Calculated properties

* monoclinic hafnium oxide, Mo interstitial defect (Mo_i), charge +1, spin 1/2, about C1 symmetry, nucleus: Mo with 6 O at 2.10 to 2.23 Å and 3 Hf at 2.58 to 2.70 Å, part of the defect and with the most spin: HSE06 hybrid DFT (remark: transition-metal guests' couplings missed their lab check; the orbital term is left out, and may be large) isotropic ⁹⁵Mo hyperfine coupling a -32.0 MHz, axial ⁹⁵Mo hyperfine coupling b (A∥ = a + 2b) -19.9 MHz
* diamond cubic silicon (#227), Mo at a substitutional site (Mo_Si), charge 0, spin 1, about Td symmetry, nucleus: Mo with 4 Si at 2.44 to 2.45 Å, part of the defect and with the most spin: r2SCAN on HSE06 geometries (remark: transition-metal guests' couplings missed their lab check; the orbital term is left out, and may be large) isotropic ⁹⁵Mo hyperfine coupling a 19.4 MHz, axial ⁹⁵Mo hyperfine coupling b (A∥ = a + 2b) 0.00 MHz